First-principles data

r²SCAN predicts that P at the Σ5 (210)[001] symmetric tilt grain boundary in bcc W (most stable site, one solute atom per 0.90 nm²) has a shortest P–W interatomic distance involving the solute of 2.47 angstrom, a Bader charge on the P solute atom of -1.30 e and a phosphorus solute atomic volume from Voronoi analysis of 12.9 Å^3. LAK on r2SCAN geometries gives an O atom (bonded to 1 In and 2 Ga; 3.14 Å from the defect) at an O vacancy (charge 0; the missing O was bonded to 2 In and 2 Ga; nearest metals In at 1.7 Å, Ga at 1.7 Å, In at 2.1 Å, Ga at 2.9 Å and Ga at 3.6 Å) in amorphous In-Ga-O with In:Ga = 2:1 (remark: such values missed their lab check; a learned potential made the glass; includes a lasting rearrangement of the glass; the sign means little, as η is near 1) a ¹⁷O C_Q of 4.33 MHz. r²SCAN gives an O atom (bonded to 3 In and 1 Zn; 2.79 Å from the defect) at interstitial H (charge -1; as H on metal; nearest metals In at 1.8 Å, Zn at 1.9 Å, In at 2.8 Å, Zn at 2.9 Å and In at 2.9 Å) in amorphous In-Zn oxide (In:Zn = 5:1) (remark: such values missed their lab check; a learned potential made the glass; usually not the lowest form at this charge; the sign means little, as η is near 1) a ¹⁷O C_Q of 2.09 MHz and an EFG tensor asymmetry of 0.94. PBEsol ΔSCF on HSE06 geometries gives a C atom (bonded to 1 C at 1.51 Å and 3 Si at 1.94 to 1.98 Å; bonded to the added C; 1.1 Å into the 4H-SiC from the interface) at interstitial C (charge +1; spin moment 1 μB; 0.9 Å into the 4H-SiC from the interface) in a stack of SiO2 on (1-100) 4H-SiC (remark: atoms' shifts narrowly missed their lab check; one small model of the interface; includes a wider rearrangement of the stack; atoms move off their sites) an initial-state component of the C 1s CLS vs. the same atom in the defect-free cell of 1.62 eV and a screening part of the defect-induced C 1s core-level shift (same atom, with vs. without the defect) of -0.20 eV. r²SCAN gives a defect pair of S on a lattice site and a H interstitial defect in Ge (at the measured lattice, charge +1, C3v symmetry, local vibrational mode: the highest of 3, mainly a stretch of Ge-H) (remark: the cell may be too small) a ν_anh(0→1) of the uncoupled mode of 2024 cm^-1, a ν_anh(0→2) of 3938 cm^-1, an anharmonic v = 0 → 1 transition wavenumber on deuteration (H → D) of 1462 cm^-1, an anharmonicity-corrected H/D isotopic wavenumber ratio of 1.384 and a relative anharmonic shift from the harmonic wavenumber of -4.9 %. rev-vdW-DF2 gives the dissociation of adsorbed NH3 into adsorbed NH2 and H on (CH3)3CN-precovered Mo(321) (3.0 (CH3)3CN per nm²) (1.67 nm² cell) (remark: this method missed its lab check on clean surfaces' barriers; the layer has a lower arrangement that the search missed; counts from the reactant's rearranged layer; the top may be too high, as its layer is in a higher form than the reactant's; the search may have missed a lower arrangement of the layer) an E_TS − E(separately adsorbed products) of 2.10 eV. r2SCAN+rVV10 gives a bilayer of SnSSe (S-Sn-Se from the bottom) on ZrSe2 with its upper layer shifted 1/6 of the cell's long diagonal from AbC CaB stacking (sites lettered from the bottom, anions in capitals, strained to a common lattice, AbC AbC is at 1/3) (remark: not checked against measurements) an energy difference ΔE from the AbC AbC configuration of 57.22 meV per unit cell, an interlayer spacing d (between the facing atomic planes) of 3.429 angstrom and a change in electrostatic potential from the bottom vacuum to the top vacuum of 353.2 mV. PBE0-D3(BJ)/SMD//B3LYP-D4 gives Al silicate Al-O scission by OH⁻ (Al(OH)2(H2O)-OSi(OH)3 cluster, aqueous phase) (3 further explicit waters, etchant at 1 mol/L, hydrolysis) (remark: this method missed its lab check; the metal has fewer neighbors than in many solids, so may react far more easily than its film; the metal may hold too few waters; ωB97M-V's barriers on metals are below measured ones; forms with a further bridge, which can be much lower, were left out) a Gibbs energy of activation at 25 °C taken as the largest increase from the reactants or any preceding minimum of 58.6 kJ/mol and a log10 k (Eyring, per bond, k in s⁻¹, 25 °C, 1 M etchant) of 2.5. ωB97M-V//r2SCAN+rVV10 gives ZnEt2 adsorbed on AlN(0001), with three F for every four top Al atoms (coverage 1.00 per nm², reacted: split into ZnC2H5 (on F) and C2H5 (on Al), 1 Zn-C bond opened) (remark: not checked against measurements; the slab has an unscreened polarization field; other products may be lower) an adsorption energy with surface reaction, referenced to the gas-phase molecule (exothermic negative) of -3.03 eV. PBEsol on HSE06 geometries gives a defect pair of Ca replacing Hf and S replacing O in monoclinic HfO2 (charge +1, spin 1/2, on the O site with 3 Hf at a mean 2.08 Å, about C1 symmetry, nucleus: O with 1 S at 1.64 Å, 2 Hf at 2.19 to 2.26 Å and 1 Ca at 2.38 Å, 1.64 Å from the atom with the most spin) (remark: this charge is never the stable one) an isotropic ¹⁷O HFCC of -16.2 MHz, a uniaxial hyperfine constant b of the oxygen-17 nucleus (A∥ = a + 2b) of -23.8 MHz, a ¹⁷O NQCC of -7.38 MHz and a site spin magnetisation (Voronoi-cell integration) of 0.143 electrons. PBEsol on r2SCAN+rVV10 geometries predicts that the short-circuited TiN(111)/Pca2_1-Hf0.5Zr0.5O2(001)/TiN(111) heterostructure with each electrode terminated by its Ti plane (10 cation planes thick, ordered alloy, rock-salt TiN strained to fit the film, abrupt single-domain model, polarization counted from cubic fluorite) (remark: the same calculation in r2SCAN+rVV10 missed its lab check; includes any change in the interface's bonding) has an n-type Schottky barrier for P away from the electrode relative to P toward it of 0.42 eV. rev-vdW-DF2 gives AlHI2(ads) on NiAl(100) with Al termination a ΔE_ZPE upon adsorption of 0.01 eV, a Bader net charge Q_ads of -1.19 e, a Δφ on adsorption at 1.0 nm² per adsorbate of 0.25 eV and a largest harmonic frequency of the adsorbed species of 1848 cm^-1. r2SCAN on HSE06 geometries predicts that Cd replacing Sn in rutile SnO2 (charge 0, spin 1, about D2h symmetry, nucleus: O with 2 Sn at 2.04 to 2.05 Å and 1 Cd at 2.15 Å, with the most spin, mean of 4 alike) has a ¹⁷O NQCC of 8.08 MHz and a site spin magnetisation (Voronoi-cell integration) of 0.248 electrons. HSE06 on r2SCAN geometries predicts that a Zn atom (with a share of the trapped electrons; neighbours O at 1.95, 1.97 and 2.00 Å; nearest metal In at 2.64 Å; 5.17 Å from the defect) at interstitial H (charge -1; as a hydroxyl; nearest metals In at 2.6 Å, In at 2.6 Å, Ga at 2.7 Å, Ga at 2.8 Å and Ga at 3.0 Å) in amorphous In-Ga-Zn oxide (In:Ga:Zn = 1:2:1) (remark: such values missed their lab check; a learned potential made the glass; metals trap two of the electrons, and in HSE06 such forms are almost never as stable as charge +1; includes a lasting rearrangement of the glass) has a ⁶⁷Zn NQCC (C_Q) of 14.2 MHz and an EFG tensor asymmetry of 0.47. r2SCAN+rVV10 predicts that an unsupported 8-cation-layer Hf0.5Zr0.5O2 (100) slab cleaved from the tetragonal P42/nmc phase (indexed on a 3.6 × 3.6 × 5.2 Å cell, Hf and Zr in alternate planes, with 3 × (O added as a peroxide) on each face per 37 Å² cell) (remark: not checked against measurements; it may have no barrier to the lower form; only metastable) has a mean bond length of peroxide O bound to 3 cations (at the face with the higher vacuum level) of 2.20 Å and a mean Bader charge of peroxide O bound to 3 cations (at the face with the higher vacuum level) of -0.80 e. r²SCAN gives F-43m BP with [Be_B] = 1.3×10²¹ cm⁻³ (3.12% of B sites) (periodic array of neutral dopants, at the undoped r2SCAN lattice, site symmetry -43m) (remark: not checked against measurements) an avg. NN bond length at the Be atom of 2.039 angstrom, a displacement Δr of Be relative to the host lattice site of 0.00 angstrom and an average bond length of the replaced host atom before doping of 1.964 angstrom. r2SCAN+rVV10 predicts that polar Pca2₁ ZrO2 with cation-site fractions of 6.25% La and 6.25% Nb ((001) film at +2% biaxial strain, one quasi-random Zr28La2Nb2O64 cell, uniform polarization reversal through the tetragonal structure) (remark: not checked against measurements; the path passes a structure below both polar states; the tetragonal structure is no minimum here, so the path may pass by others) has an energy barrier for polarization reversal of 15.5 meV per formula unit. r²SCAN gives a Zn atom (with a share of the trapped electrons; neighbours O at 1.90 and 2.05 Å; nearest metal Zn at 2.39 Å; 1.72 Å from the defect) at an O vacancy (charge 0; the missing O was bonded to 1 In and 3 Zn; nearest metals Zn at 1.7 Å, Zn at 1.8 Å, In at 2.2 Å, Zn at 2.7 Å and In at 3.0 Å) in amorphous In-Zn-O with In:Zn = 1:2 (remark: a learned potential made the glass; it may ionize in a larger cell; includes a lasting rearrangement of the glass) a change in atomic-sphere s occupancy Δn_s (same atom, with the defect minus without) of 0.14. LDA predicts that wurtzite AlN alloyed with Sr and Hf at 12.5% and 12.5% of the cation sites, respectively (stress-free, one quasi-random Al36Sr6Hf6N48 cell) (remark: the same calculation in r2SCAN+rVV10 missed its lab check) has a k_t^2 of 7.9 %. HSE06 on r2SCAN geometries gives an In atom (bonded to 6 O; to 5 O without the defect; 2.75 Å from the defect) at interstitial H (charge -1; as a hydroxyl; nearest metals Ga at 2.5 Å, Ga at 2.6 Å, Ga at 2.6 Å, In at 2.8 Å and In at 2.8 Å) in a-InGaZnO (In:Ga:Zn = 3:2:1) (remark: such values missed their lab check, which had only other elements; a learned potential made the glass; it may ionize in a larger cell; metals trap two of the electrons, and in HSE06 such forms are almost never as stable as charge +1; includes a lasting rearrangement of the glass) a C_Q (e²qQ/h) of ¹¹⁵In of 192 MHz. r2SCAN+rVV10 predicts that a single Ta adatom on monolayer MoTe2 (remark: this method missed its lab check on barriers; the adatom is metastable, as it's lower once it enters or rearranges the surface; it may sink or react before it hops; the program warned about an electronic state) has a minimum activation energy for surface diffusion by hopping of 0.649 eV. r2SCAN-D4//ωB97X-D3(BJ) predicts that the product complex of the gas-phase ligand exchange SnCl2 + Al(C2H5)3 → Sn(C2H5)Cl + Al(C2H5)2Cl (singlet) (remark: not checked against measurements) has an enthalpy minus the summed enthalpies of the isolated reactants, all at 298 K of -148.4 kJ/mol. harmonic transition-state theory on rev-vdW-DF2 predicts that Si2Cl6* dissociation into SiCl2SiCl3* and Cl* on Si-terminated TaSi2(10-12) with 15.7 preadsorbed F atoms per nm² (1.53 nm² cell) (remark: this method missed its lab check on clean surfaces' barriers; the layer has a lower arrangement that the search missed; the barrier may be far too high, as the path may not begin at the reactant's lowest pose; the surface itself rearranges; counts from the reactant's rearranged layer; the top may be too high, as its layer is in a higher form than the reactant's; the search may have missed a lower arrangement of the layer; may include a further rebuilding of the surface; no saddle was found on the path; may be too fast, as any rise to the separated fragments isn't counted) has a base-10 logarithm of the reaction probability per incident gas molecule at 300 °C, if not blocked by the layer of -21.0. PBEsol gives HfO2:Pr (18.8 cat%) in the monoclinic P21/c phase with compensating V_O on 4.69% of sites (stress-free, one quasi-random Hf26Pr6O61 cell) a tr(ε^S)/3 (static, relative) of 19.3, a smallest principal component of the clamped static dielectric tensor of 17.0, a middle principal static relative permittivity at fixed strain of 19.5 and a maximum principal static dielectric constant, strain-clamped of 21.4.